{"formula": "orthorhombic Y₂SnSe₄", "sg": "No. 62", "xc": "r2SCAN+rVV10", "magnetic moment [μB per atom]": 0.00}
{"formula": "triclinic Cr₂SiOSe₄", "sg": "No. 2", "xc": "r2SCAN+rVV10", "remark": "the magnetic order is undecided", "magnetic moment [μB per atom]": 0.75}
{"formula": "orthorhombic LaMgTiN₃", "sg": "No. 63", "xc": "r²SCAN", "magnetic moment [μB per atom]": 0.00}
{"formula": "orthorhombic MgFeMoO₄", "sg": "No. 74", "xc": "r2SCAN+U", "magnetic moment [μB per atom]": 0.00}
{"formula": "cubic NbV₂In", "sg": "No. 225", "xc": "PBEsol", "magnetic moment [μB per atom]": 0.00}
{"formula": "orthorhombic BeAlVO₄", "sg": "No. 62", "xc": "r2SCAN+U", "magnetic moment [μB per atom]": 0.00}
{"formula": "orthorhombic In₂S₃", "sg": "No. 70", "xc": "r2SCAN+rVV10", "magnetic moment [μB per atom]": 0.00}
{"formula": "monoclinic Na₂CeO₃", "sg": "No. 15", "xc": "HSE06", "magnetic moment [μB per atom]": 0.00}
{"formula": "tetragonal Cu₃ZnO₄", "sg": "No. 131", "xc": "r2SCAN+rVV10", "magnetic moment [μB per atom]": 0.00}
{"formula": "monoclinic Li₂PoS₃", "sg": "No. 15", "xc": "r2SCANh", "magnetic moment [μB per atom]": 0.00}
{"formula": "orthorhombic HfO₂", "sg": "No. 60", "xc": "r2SCAN+U", "magnetic moment [μB per atom]": 0.00}
{"formula": "orthorhombic Zn₂SeS", "sg": "No. 33", "xc": "HSE06", "magnetic moment [μB per atom]": 0.00}
{"formula": "trigonal ZrMn₂Ir₃", "sg": "No. 164", "xc": "r²SCAN", "magnetic moment [μB per atom]": 0.05}
{"formula": "cubic LiCuTe", "sg": "No. 216", "xc": "HSEsol", "magnetic moment [μB per atom]": 0.00}
{"formula": "monoclinic FeCoSi₂", "sg": "No. 4", "xc": "r²SCAN", "magnetic moment [μB per atom]": 0.26}
{"formula": "monoclinic Cu₄I₃Br", "sg": "No. 8", "xc": "r²SCAN", "magnetic moment [μB per atom]": 0.00}
{"formula": "tetragonal V₂SbO₆", "sg": "No. 136", "xc": "r2SCANh", "magnetic moment [μB per atom]": 0.00}
{"formula": "orthorhombic Mg₂O(SO₄)", "sg": "No. 62", "xc": "r2SCAN+U+rVV10", "magnetic moment [μB per atom]": 0.00}
{"formula": "monoclinic Zn₂InCrS₅", "sg": "No. 7", "xc": "r2SCAN+rVV10", "remark": "the magnetic order is undecided", "magnetic moment [μB per atom]": 0.33}
{"formula": "triclinic SiN₂O₇", "sg": "No. 2", "xc": "r2SCAN+rVV10", "remark": "the magnetic order is undecided", "magnetic moment [μB per atom]": 0.10}
{"formula": "tetragonal La₂PdGe₂", "sg": "No. 141", "xc": "PBEsol", "magnetic moment [μB per atom]": 0.00}
{"formula": "SnGeTe3", "sg": "P-31m", "xc": "rev-vdW-DF2", "magnetic moment [μB per atom]": 0.00}
{"formula": "V2SiO4", "sg": "Imma", "xc": "r2SCAN+U", "magnetic moment [μB per atom]": 0.00}
{"formula": "hexagonal HfGe₂N₄", "sg": "No. 194", "xc": "r²SCAN", "magnetic moment [μB per atom]": 0.00}
{"formula": "rhombohedral HfV₂Co", "sg": "No. 160", "xc": "r²SCAN", "magnetic moment [μB per atom]": 0.00}
{"formula": "rhombohedral YMn₃O₅", "sg": "No. 160", "xc": "r²SCAN", "magnetic moment [μB per atom]": 0.00}
{"formula": "trigonal Ni₁₈AlO₃₈", "sg": "No. 147", "xc": "r²SCAN", "magnetic moment [μB per atom]": 0.00}
{"formula": "rhombohedral Cd₃P₂", "sg": "No. 148", "xc": "r²SCAN", "magnetic moment [μB per atom]": 0.00}
{"formula": "tetragonal Co₂NbSi", "sg": "No. 139", "xc": "r²SCAN", "magnetic moment [μB per atom]": 0.75}
{"formula": "V3Rh5", "sg": "Amm2", "xc": "r²SCAN", "magnetic moment [μB per atom]": 0.00}
{"formula": "tetragonal Sc₂₉Ta₈Ag₃₈Al₅", "sg": "No. 123", "xc": "r²SCAN", "magnetic moment [μB per atom]": 0.00}
{"formula": "TiMoCo2Ge2", "sg": "Pmn21", "xc": "r2SCAN+rVV10", "remark": "the magnetic order is undecided", "magnetic moment [μB per atom]": 0.00}